DFT results

When Al5N2PAs2 [R3m] (R3m order with 30% unlike pairs) is calculated with DFT-r2SCAN, the heat of formation is -0.65 eV per atom. When Ta<sub>3</sub>W [Immm] (shear strain of +5.4% between the [100] and [010] directions) is calculated with DFT-r2SCAN, the mean NN distance is 2.758 Å, the min. W–1NN distance is 2.757 Å and the longest W bond length in the first coordination shell is 2.901 Å.